HfTi$_{2}$Ta$_{3}$N$_{6}$ (Pmm2) / PET-OMAD-S (machine-learned potential) / formation energy -1.54 eV/atom